DFT results

one-shot HSE06 on r2SCAN+rVV10 orbitals and geometries run on freestanding (001)-oriented tetragonal Hf0.5Zr0.5O2 (P42/nmc) thin film with a thickness of 6 cation layers, indexed on a 3.6 × 3.6 × 5.2 Å cell, Hf and Zr in alternate planes, with 1 × (O replaced by NH) on each face per 26 Å² cell (remark: not checked against measurements; it may have no barrier to the lower form; only metastable) finished: surface energy σ (mean of both faces, relative to the crystal and free NH3 and H2O at 0 K) = 1.92 J/m², relative energy ΔE with the bulk m-phase (P21/c) and isolated NH3 and H2O at 0 K as reference states = 638.1 meV per cation